DFT results

Crystal; System; Theory; Remark; Fermi-referenced Ir 4f7/2 XPS binding energy calibrated to a single measured peak [eV]; ΔE_B(Ir 4f7/2) relative to the substrate line [eV]
clean Ir(111); "surface Ir atom (bonded to 9 Ir, and to I of the adsorbate; level with the adsorbate-free surface's top heavy atom; one of 6 alike) beside reacted HfI4 (split into HfI3 (on Ir) and I (on Ir)), surface coverage 0.98 nm⁻²"; RPBE ΔSCF on r2SCAN+rVV10 geometries; "its lab check passed, but had no case like this; other products may be lower"; 60.50; -0.31